[SCAN] Nb2Mn4Si5 (Ibam, no. 72): density ρ = 6.28 g/cm³, electronic density of states at the Fermi level N(EF) = 0.45 per eV per atom
[r2SCAN+rVV10] Cs2In6Ge3Te14 (P-3m1, no. 164): density ρ = 5.22 g/cm³, E_hull (compound itself excluded from the hull) = -9 meV/atom, cohesive energy per atom = 3.09 eV/atom [measured: density = 5.3 g/cm³ (trigonal, X-ray density)]
[r2SCAN+rVV10] Mg3ZnIn8S16 (Pm, no. 6): density ρ = 4.26 g/cm³, E_hull (compound itself excluded from the hull) = 7 meV/atom, cohesive energy per atom = 3.76 eV/atom
[r2SCAN+rVV10] BiI3-type VBr3: density ρ = 4.42 g/cm³, E_hull (compound itself excluded from the hull) = -49 meV/atom, cohesive energy per atom = 3.51 eV/atom [measured: density = 4.2 g/cm³ (293 K, pyknometry), cohesive energy = 3.36 eV per atom (heats of formation)]